dehydrated a-SiO₂ surface carrying free OH groups (1.4 per nm²) alongside strained, exposed Si atoms, C atom (in C4H10Al; bonded to 2 H, C and Al; one of 2 alike) of reacted AlEt3 (split into C4H10Al (on O) and C2H5 (on Si)), coverage 0.69 × 10¹⁴ cm⁻²
functional: r2SCAN ΔSCF on r2SCAN+rVV10 geometries
remark: not checked against measurements; one small patch, and a learned potential made the glass; the surface is metastable, as it has a lower form; other products may be lower
C 1s binding energy shift relative to C bonded to 2 H, C and Al in gas-phase triethylaluminum: -0.20 eV
initial-state part of the C 1s shift (relative to C bonded to 2 H, C and Al in gaseous AlEt3): 0.56 eV
final-state (screening) part of the C 1s shift (relative to C bonded to 2 H, C and Al in gaseous AlEt3): -0.76 eV